First-principles data

## Na2MnSnTe4 (Cm)
MACE-MPA-0 (machine-learned potential) results
K_0: 26 GPa

## Hf5CN4 (I4/m)
MACE-MPA-0 (machine-learned potential) results
K_0: 292 GPa

## RbCeOSe (Pmm2)
PBEsol results
K_0: 29 GPa

## antiperovskite Ca3SnO (Pm-3m)
PBE results
K_0: 55 GPa

## RuCo3 (C2/m)
PET-OMat-S (machine-learned potential) results
K_0: 144 GPa

## ordered Mg0.25Cd0.5Zn0.25O (Pm)
PBEsol results
K_0: 109 GPa

## ordered Cd0.6Zn0.4S0.6Se0.4 (Cm)
PET-MAD-S 1.6 (machine-learned potential) results
K_0: 60 GPa

## In6Se7 (P2_1/m)
PET-OMAD-S (machine-learned potential) results
K_0: 37 GPa